Computed values

compound	space group	method	elongation of the equilibrium morphology	Wulff shape flatness	⟨γ⟩_Wulff [J/m2]	formation energy at a particle size of 5 nm [eV/atom]
InRuO4	P2_1/c	DFT-r2SCAN	1.35	1.05	1.15	-1.253